Y6InAl5 (Immm) was studied in r²SCAN, where its plasma frequency equals 3.54 eV, its rms Fermi velocity equals 5.75 ×10⁵ m/s, its resistivity times mean free path equals 25.1 ×10⁻¹⁶ Ω m², its lowest plasma frequency equals 3.40 eV, its highest plasma frequency equals 3.62 eV and its resistivity times mean free path along best axis equals 24.1 ×10⁻¹⁶ Ω m².
Within r²SCAN, VPd6Cd (P4/mmm) is found to have a magnetic moment of 0.00 μB/atom.
Within r²SCAN+U, MgFe2SbO6 (P1) is found to have a hole mass (at 19° from b) of 11 m_e and a hole mass (at 20° from [10−1]) of 15 m_e.
Within r²SCAN, SrMgPt2Ge2 (P-3m1) is found to have a states at the Fermi level of 0.38 per eV per atom.
Ti3Mo2Ir (Cmmm) was studied in r²SCAN, where its shear modulus equals 63.8 GPa, its Young's modulus equals 173 GPa, its Poisson ratio equals 0.36, its density equals 9.55 g/cm³, its hydrostatic bulk modulus equals 205 GPa and its universal anisotropy index equals 0.38.
C15H13BrCl2N2O3 (P-1) was studied in r²SCAN+rVV10 shifted to the HSE06 gap, where its refractive index at 589 nm (at 30° from a) equals 1.56, its refractive index at 589 nm (at 32° from c) equals 1.97 and its refractive index at 589 nm (nearly perpendicular to the ac plane) equals 2.03.
Within r²SCAN, Ca2PdSn3 (Cm) is found to have a mean interband ε2 from 800 to 2500 nm of 32.
Within r²SCAN, Nb2V3W6 (C2/m) is found to have a mean Bader basin volume (Nb) of 15.6 Å³, a mean Bader basin volume (V) of 11.2 Å³ and a mean Bader basin volume (W) of 17.7 Å³.
Within r²SCAN, SrLa3Ru (Cmmm) is found to have an elastic constant (C11) of 39.1 GPa, an elastic constant (C12) of 17.6 GPa, an elastic constant (C13) of 20.4 GPa, an elastic constant (C22) of 49.1 GPa, an elastic constant (C23) of 20.6 GPa and an elastic constant (C33) of 50.9 GPa.
Within r²SCAN+rVV10, KBa2PaSe5 (Immm) is found to have a hole mass (along b) of 0.41 m_e, a hole mass (along c) of 6.4 m_e and a hole mass (along a) of 7.0 m_e.
Within r²SCAN, Ba2Rh5Si4 (Fmmm) is found to have an elastic constant (C11) of 235 GPa, an elastic constant (C12) of 59.4 GPa, an elastic constant (C13) of 104 GPa, an elastic constant (C22) of 141 GPa, an elastic constant (C23) of 102 GPa and an elastic constant (C33) of 172 GPa.
Within r²SCAN+rVV10, TlCuTe (P-6m2) is found to have a mean Bader charge (Tl) of 0.44 e, a mean Bader charge (Cu) of 0.14 e and a mean Bader charge (Te) of -0.58 e.